Computed values

## trigonal Pd2P (P31m, trigonal), neutral Pd vacancy (4-fold site), P-rich limit, 27-atom supercell
MACE-MPA-0 (machine-learned potential) results
formation energy: 0.11 eV

## Ta2Se, neutral Ta vacancy (14-fold site) in a sheet, Se-rich limit, 54-atom supercell
HSE06 results
remark: doubtful: it includes the strain energy of another functional's geometry
formation energy: 2.32 eV

## trigonal La3AgAl3Ge2 (P31m, trigonal), neutral interstitial Ge, 27-atom simulation cell, with respect to the elemental phases
PET-OMAD-S (machine-learned potential) results
formation energy: 1.06 eV

## tetragonal Ta2W2VC5 (I4/mmm, tetragonal), neutral interstitial O atom, 50-atom simulation cell, with respect to the elemental phases
r2SCAN+D3(BJ)-ATM results
remark: doubtful: it includes the strain energy of another functional's geometry
formation energy: 2.35 eV

## rhombohedral Mg4Ag3Sn (R-3m, rhombohedral), neutral Sn vacancy, 32-atom simulation cell, with respect to the elemental phases
PET-MAD-S 1.6 (machine-learned potential) results
formation energy: 0.53 eV

## orthorhombic CoNiGe (Pmc2_1, orthorhombic), neutral Ni-on-Ge antisite (next to 3 Co and 7 Ni), 24-atom simulation cell, with respect to the elemental phases
SevenNet-l3i5 (machine-learned potential) results
formation energy: 1.23 eV

## trigonal Mo2VSe2Te4 (P3m1, trigonal), neutral Se vacancy (site 2 of 2), 36-atom simulation cell, with respect to the elemental phases
r2SCAN results
remark: doubtful: it includes the strain energy of another functional's geometry
formation energy: 1.52 eV

## TaCr3Al2C2 (P3m1), neutral C vacancy (next to 3 Cr and 3 Ta), 32-atom cell, from the pure elements
HSE06 results
remark: doubtful: it includes the strain energy of another functional's geometry
formation energy: 1.26 eV

## trigonal VSnS3Te (P3m1, trigonal), neutral S-on-Sn antisite, 24-atom simulation cell, with respect to the elemental phases
r2SCAN results
remark: doubtful: it includes the strain energy of another functional's geometry
formation energy: 3.22 eV

## trigonal InGa2P2As (P3m1, trigonal), neutral Ga vacancy (site 3 of 4), 36-atom simulation cell, with respect to the elemental phases
PET-OMAD-S (machine-learned potential) results
formation energy: 3.28 eV

## orthorhombic Sr2Au2Al (Fdd2, orthorhombic), neutral Al-on-Au antisite, 30-atom simulation cell, with respect to the elemental phases
MACE-MPA-0 (machine-learned potential) results
formation energy: 1.18 eV

## tetragonal Mg9InSn2 (P4/mmm, tetragonal), neutral interstitial Sn, 24-atom simulation cell, with respect to the elemental phases
r2SCAN+SOC results
remark: doubtful: it includes the strain energy of another functional's geometry
formation energy: 2.25 eV